Simulation summary

At the r²SCAN with semicore states level, a Ga atom (bonded to 5 O at 1.85 to 2.15 Å) in amorphous InGaZnO4 with a low mass density of 5.24 g cm⁻³ (melt-quench model no. 2, without defects) (remark: such values missed their lab check; a learned potential made the glass) shows a ⁷¹Ga QCC (C_Q) of -18.7 MHz.